Calculated properties

Sr2Mg2Sb3 (space group C2/m) was studied in r²SCAN+rVV10, where its energy above hull equals 15 meV/atom, its cohesive energy equals 3.25 eV/atom, its density equals 4.49 g/cm³ and its formation energy with spin-orbit coupling equals -0.982 eV/atom.
Within DFT-r2SCAN, Y2MnPdC (space group P4/mmm) is found to have a net moment of 0.00 μB/atom.